DFT results

When a freestanding anatase-phase (I41/amd) TiO2 nanosheet with (001) faces and 6 cation layers (2×2 cell, with 1 × (3 O replaced by 2 N) on each face per 57 Å² cell) is calculated with one-shot HSE06 on r2SCAN+rVV10 orbitals and geometries (remark: not checked against measurements; these methods wrongly put other TiO2 phases below rutile), the energy relative to the bulk rutile (P42/mnm) phase and free NH3 and H2O at 0 K is 583.5 meV per cation and the energy of the crystal that it was cut from relative to the bulk rutile (P42/mnm) phase is -90.5 meV per cation.
We ran HSE06-D3(BJ)//r2SCAN+rVV10 on the reaction B (second layer) + Ge (top layer) → B (top layer) + Ge (second layer) (direct exchange between the top two layers; the two bonded atoms swap places directly, with no adatom or vacancy to help) on clean (001) surface of germanium with 2×1 periodicity (A = 2.56 nm² per surface cell) (remark: not checked against measurements; a bare dimer is flat rather than buckled in some state) and found that its reaction energy is 0.27 eV and its reaction energy (to the product, at the best site found) is 0.09 eV.
We ran HSE06-D3(BJ)//r2SCAN+rVV10 on the reaction Zn* + 2 F* + HCl(g) → ZnFCl(g) + HF(g) at the added Zn atom (originally bonded to 5 F) on ZnF2(110) with a single ZnF2 unit added (surface area of 1.65 nm² per cell) (remark: r2SCAN+rVV10 missed its lab check on which materials etch) and found that its overall reaction energy per atom removed is 1.42 eV.
When a manganese-on-tantalum substitution in B-Ta2O5 (#15) is calculated with r2SCAN, the distance from the Mn atom to its nearest neighbour, O (charge +2) is 1.62 Å, the displacement of the Mn atom from the lattice site (charge +2) is 0.07 Å, the distance from the Mn atom to its nearest neighbour, O (charge +1) is 1.75 Å, the displacement of the Mn atom from the lattice site (charge +1) is 0.22 Å, the distance from the Mn atom to its nearest neighbour, O (charge 0) is 1.76 Å and the displacement of the Mn atom from the lattice site (charge 0) is 0.16 Å.
We ran transition-state theory on r2SCAN+rVV10 (no better than guessing on published processes) on the initial uptake of Mo(CO)6 after the inhibitor 1,3-dimethylimidazol-2-ylidene (100 Pa; a layer with a one-molecule gap in each cell wherever it stays, which leaves SiO2 with none) on clean (110) surface of molybdenum in comparison with amorphous SiO2 bearing 4.1 OH per square nanometer (precursor partial pressure 10 Pa) (remark: this method missed its lab check on sticking probabilities; first steps on ideal surfaces, not a film's selectivity; one patch of a glass that a learned potential made; the slab has a lower form; this approach missed its lab check on selectivity; uptake on Mo(110) is rough; uptake on SiO2 may be too high) and found that its log10 of the uptake rate on Mo(110) over that on SiO2 (150 °C) is 9.9, its log10 of the uptake rate on Mo(110) over that on SiO2 (250 °C) is 8.8 and its log10 of the uptake rate on Mo(110) over that on SiO2 (350 °C) is 8.1.
When polar orthorhombic (Pca21) ZrO2 ((111) film at -1% biaxial strain, uniform polarization reversal with the polar and spacer layers swapping roles) is calculated with LDA (remark: not checked against measurements), the switching barrier is 38.3 meV per formula unit and the spontaneous polarization (half the charge switched along c) is 58.5 μC/cm².
We ran PBEsol on r2SCAN geometries on an excess Co atom dissolved in methylated organosilicate (SiCOH), one –CH3 per Si (charge state +1, averaged over cells) (remark: not checked against measurements; the glass is a bond-switching model; a saddle is unconfirmed) and found that its barrier to migrate 10 Å from its lowest site is 0.78 eV.
When hexagonal Hf5Ir3 (#193) (r²SCAN geometry) is calculated with LAK, the mean Fermi velocity is 2.24 ×10⁵ m/s.
We ran r2SCAN on a vacancy of O in α-Al2O3 (R-3c) (net spin 1 μB at charge -1 and 0 μB at charge -2) (remark: one charge is never the lowest (negative U); one charge would lose its carrier to a band; from an extrapolated curve; such values missed their lab check) and found that its relaxation energy (charge -2, from the geometry of charge -1) is 1.24 eV and its Huang Rhys factor (charge -2, from the geometry of charge -1) is 22.
When a C atom (in C2H5O; bonded to 2 H, O and C) of reacted MeCHO (turned into C2H5O (with H from the slab, on Ru)) on Ru(0001) fully covered with fcc-site H (coverage = 0.99/nm2) is calculated with r2SCAN on r2SCAN+rVV10 geometries (remark: other products may be lower), the Bader charge of C (ground state) is 0.45 e, the Bader charge of C (with the core hole, counting its charge) is -0.60 e and the adsorbate's gain of Bader electrons with the core hole (which overstates the charge transfer) is 0.44.
We ran scalar-relativistic Hartree-Fock on the isolated neutral Mg–Fe diatomic system (pair energy minus the sum of the isolated-atom energies, lowest state found) (remark: not checked against measurements) and found that its interaction energy (1.6 Å apart) is 7.889 eV, its interaction energy (1.8 Å apart) is 5.080 eV, its interaction energy (2 Å apart) is 3.124 eV, its interaction energy (2.2 Å apart) is 1.930 eV and its interaction energy (2.4 Å apart) is 1.295 eV.
We ran rev-vdW-DF2 on the reaction Mo((CH3)3CN)2(N(CH3)2)2(NH3)* → Mo((CH3)3CN)2(N(CH3)2)2* + NH3* on Mo/N-terminated β-Mo2N(001) (remark: this method missed its lab check; the program warned about an electronic state) and found that its activation barrier from the adsorbed reactant is 0.51 eV.
When wurtzite-type GaN substituted with beryllium on 18.8% of the cation sites and compensating nitrogen vacancies on 6.25% of the nitrogen sites (no applied stress, one SQS realization with cell contents Ga39Be9N45) is calculated with r2SCAN+rVV10 (remark: not checked against measurements), the electromechanical coupling kt² is 1.8 %.
We ran HSE06 (relaxed in HSE06) on an O vacancy binding two H atoms in a-InGaZnO4 (averaged across sites) (remark: a learned potential made the glass; not checked against measurements; a larger cell would probably lower r2SCAN's barrier at some sites) and found that its lowest single-hop barrier (charge 0, from two H on metals to H2) is 1.31 eV.
When a surface Al atom (bonded to 3 N, and to C of the adsorbate; 0.1 Å above the adsorbate-free surface's top heavy atom; one of 2 alike) beside intact adsorbed InMe3 on clean (10-10) surface of AlN (coverage = 1.08/nm2) is calculated with HSE06 ΔSCF on r2SCAN+rVV10 geometries (remark: its lab check passed, but had no case like this; partly dissociated, with a bond stretched by over 18%; at best metastable, as a reacted form is lower), the core-level Al 2p3/2 binding-energy shift (relative to the substrate's own line) is -0.07 eV.
When Hf0.5Zr0.5O2:La (Pca2₁, 18.8% cation-site substitution, 4.69% of O sites vacant for charge balance) (stress-free, one Hf13Zr13La6O61 SQS, monodomain, 1 = long axis, 3 = polarization direction with fluorite as the nonpolar reference) is calculated with r2SCAN+rVV10 (remark: not checked against measurements; the polar phase is strongly distorted; functionals disagree widely), the piezoelectric constant e33 is -0.06 C/m².